{"compound": "slab model of the monoclinic ZrO2 (-111) surface (P21/c, free-standing, 6 cation layers)", "system": "bare, doped with 1 Al for Zr and 1 interstitial H per 44 Å² cell, dopants in the middle layers", "method": "r²SCAN+rVV10", "remark": "not checked against measurements", "mean doping-induced bond-vector change in cation layer 1 from the surface, averaged over both faces [Å]": 0.06, "mean doping-induced bond-vector change in cation layer 2 from the surface, averaged over both faces [Å]": 0.07, "mean doping-induced bond-vector change in cation layer 3 from the surface, averaged over both faces [Å]": 0.17}
{"compound": "slab model of the monoclinic Hf0.5Zr0.5O2 (001) surface (P21/c, free-standing, 6 cation layers)", "system": "Hf and Zr in alternate planes, 2×1 cell, bare, doped with 1 La for Hf and 1 F for O per 53 Å² cell, dopants in the outermost cation layer at the face with the lower vacuum level before doping", "method": "r²SCAN+rVV10", "remark": "not checked against measurements", "average bond-vector distortion on doping, cation layer 1 counted from the higher-vacuum-level face of the undoped film [Å]": 0.00, "average bond-vector distortion on doping, cation layer 2 counted from the higher-vacuum-level face of the undoped film [Å]": 0.00, "average bond-vector distortion on doping, cation layer 3 counted from the higher-vacuum-level face of the undoped film [Å]": 0.01, "average bond-vector distortion on doping, cation layer 4 counted from the higher-vacuum-level face of the undoped film [Å]": 0.02, "average bond-vector distortion on doping, cation layer 5 counted from the higher-vacuum-level face of the undoped film [Å]": 0.09, "average bond-vector distortion on doping, cation layer 6 counted from the higher-vacuum-level face of the undoped film [Å]": 0.31}